## TaIr₁₂In₃B₂ in No. 115
r2SCAN results
modulus of elasticity in shear: 130 GPa
Young's modulus of elasticity: 338 GPa